Computed values

| Crystal | Space group | System | Method | Remark | Result |
|---|---|---|---|---|---|
| orthorhombic NiAu₄Cu₃ | Pmmm, No. 47 | - | DFT (r2SCAN) | - | unit cell dimension a 3.465 angstrom; cell length b 4.073 angstrom; c-axis length 8.140 angstrom; density ρ 14.99 g/cc; average nearest-neighbor distance ⟨dNN⟩ 2.661 angstrom |
| trigonal RaHg₂P₂ | P3̄m1, No. 164 | - | TM | - | cell volume per atom 26.2 Å3/atom |
| tetragonal Y₂Ag₅Si₂ | P4/mmm, No. 123 | - | hybrid DFT (HSE06) | - | cell volume per atom 19.6 Å3/atom |
| tetragonal SnCd₂S₂Se | I4mm, No. 107 | -0.75% (110) biaxial strain | DFT (r2SCAN) | - | unit cell dimension a 4.001 angstrom; c-axis length 16.78 angstrom; density ρ 6.016 g/cc; average nearest-neighbor distance ⟨dNN⟩ 2.725 angstrom; shortest Sn–neighbor distance in the first coordination shell 2.719 angstrom; longest Sn bond length in the first coordination shell 2.996 angstrom |
| tetragonal Hf₂PdSi₂ | P4/mbm, No. 127 | - | SevenNet-l3i5 (machine-learned potential) | - | cell volume per atom 16.7 Å3/atom |
| monoclinic C₁₂H₉NOS₂ | P2₁/c, No. 14 | - | rVV10 | doubtful: the cell isn't fully relaxed | reciprocal of the direction-averaged inverse hole effective mass 1.869 m₀ |
| rhombohedral In₅Al₂N₃As₄ | R3m, No. 160 | - | MS1 | - | mean density of states in a window of roughly ±0.4 eV centred on EF 0.073 states/eV per atom |
| Heusler TiRu2Al | Fm-3m | - | HISS | - | elastic stiffness c44 97.23 GPa; VRH Poisson's ratio 0.309; longitudinal wave velocity of the polycrystalline aggregate 6.791 km s⁻¹; polycrystalline transverse sound velocity 3.571 km s⁻¹; θD from elastic constants 498.4 K |